Computed values

[transition-state theory on ωB97M-V//r2SCAN+rVV10] a-Ta2O5 slab with 4.7 surface OH per nm², reaction [C2H3O2]* + Ru(tmm)(CO)3 → [C2H3O2]Ru(tmm)(CO)2* + CO (Ru(tmm)(CO)3 = tricarbonyl(trimethylenemethane)ruthenium) at a full inhibitor layer of acetic acid (bound by AcOH + OH* → C2H3O2* + H2O; 3.9 per nm²), less one molecule per cell,, 1.27 nm² slab cell, gas phase at 10 Pa (remark: not checked against measurements; one patch of a glass that a learned potential made; the slab has a lower form; with estimated vibrations): Arrhenius desorption energy E_des of the gaseous product, T = 250 °C = 0.15 eV, common logarithm of k_des in s⁻¹ for the volatile product at 250 °C = 12.8
[transition-state theory on optB88-vdW//r2SCAN+rVV10] amorphous Al2O3 with 7.2 OH per nm², reaction CH3O3S* + H2 → MeSO3H + H* at a full inhibitor layer of methanesulfonic acid (bound by MeSO3H + OH* → CH3SO3* + H2O; 3.6 per nm²), 1.11 nm² cell, gas at 10 Pa (remark: r2SCAN+rVV10 missed its lab check on layers' densities and losses; one patch of a glass that a learned potential made; the reference surface relaxed to a lower form; the slab has a lower form): Arrhenius desorption energy E_des of the gaseous product, T = 250 °C = 1.21 eV, common logarithm of k_des in s⁻¹ for the volatile product at 250 °C = 6.3
[transition-state theory on r2SCAN+rVV10] a-SiO2 slab with 4.1 surface OH per nm², reaction O-H* + Mo(NMe2)4 → O-Mo(NMe2)3* + HNMe2 (Mo(NMe2)4 = tetrakis(dimethylamido)molybdenum) at a full inhibitor layer of acetic acid (bound by AcOH + OH* → C2H3O2* + H2O; 3.4 per nm²), less one molecule per cell,, 1.45 nm² slab cell, gas phase at 10 Pa (remark: not checked against measurements; one patch of a glass that a learned potential made; the slab has a lower form; with estimated vibrations): Arrhenius desorption energy E_des of the gaseous product, T = 250 °C = 0.82 eV, log10 of the pre-exponential of the product desorption step in s⁻¹ at 250 °C = 18.9, common logarithm of k_des in s⁻¹ for the volatile product at 250 °C = 11.0
[transition-state theory on optB88-vdW//r2SCAN+rVV10] amorphous HfO2 with 6.7 OH per nm², reaction [C4H9S]* + MoO2Cl2 → Cl* + [C4H9S]MoO2Cl at a full inhibitor layer of butanethiol (bound by BuSH + OH* → C4H9S* + H2O; 3.3 per nm²), less one molecule per cell,, 1.19 nm² cell, gas at 10 Pa (remark: not checked against measurements; one patch of a glass that a learned potential made; with estimated vibrations): Arrhenius desorption energy E_des of the gaseous product, T = 400 °C = 1.08 eV, common logarithm of k_des in s⁻¹ for the volatile product at 400 °C = 11.8
[transition-state theory on HSE06-D3(BJ)//r2SCAN+rVV10] β-Si3N4(0001) with 6.0 OH and 6.0 NH per nm², reaction O-H* + Ru(EtCp)2 → O-Ru(EtCp)* + EtCpH (Ru(EtCp)2 = bis(ethylcyclopentadienyl)ruthenium), 1.50 nm² cell, gas at 10 Pa (remark: not checked against measurements; the slab has a lower form): Arrhenius desorption energy E_des of the gaseous product, T = 250 °C = 1.08 eV, common logarithm of k_des in s⁻¹ for the volatile product at 250 °C = 9.2